First-principles data

DFT (r2SCAN) run on Cu3YZn2 in P6/mmm finished: interband imaginary permittivity ε″ at 3 eV = 7.1, interband imaginary permittivity ε″ at 5 eV = 6.2
DFT (r2SCAN) run on Se8Ti5Tl in C2/m finished: interband imaginary permittivity ε″ at 3 eV = 7.6, interband imaginary permittivity ε″ at 5 eV = 9.1
DFT (r2SCAN) run on MgAuIn2 in Cmcm finished: interband imaginary permittivity ε″ at 3 eV = 11, interband imaginary permittivity ε″ at 5 eV = 2.4
DFT (r2SCAN) run on Cu2Ge4Ir2La3 in Immm finished: interband imaginary permittivity ε″ at 0.5 eV = 37, interband imaginary permittivity ε″ at 0.75 eV = 22, interband imaginary permittivity ε″ at 1 eV = 23, interband imaginary permittivity ε″ at 1.25 eV = 15, interband imaginary permittivity ε″ at 1.5 eV = 16, interband imaginary permittivity ε″ at 2 eV = 16